Crystal & Symmetry & Method & Formation energy [eV/atom] \\
\hline
TiSi17N24 & Pm & r²SCAN & -1.28 \\
NiPd4SnSi & P4/mmm & r²SCAN & -0.50 \\
Hf$_{8}$Ga$_{3}$Ge$_{11}$BiTe & Amm2, no. 38 & r²SCAN & -0.50 \\
Na$_{3}$Dy$_{4}$Cu$_{24}$NiO$_{32}$ & R$\bar{3}$, no. 148 & r²SCAN+U & -1.34 \\